We ran r2SCAN on a titanium atom occupying a scandium lattice site in Sc3Ir2CoSn3 (#189) (1 in every 9 substituted) and found that its ΔE_sub is 0.56 eV.
When the (001) face of Ta3Mo (#74) (9.2 Å thick layer) is calculated with r2SCAN+SOC (remark: doubtful: it includes the strain energy of another functional's geometry), the surface energy is 2.68 J/m^2.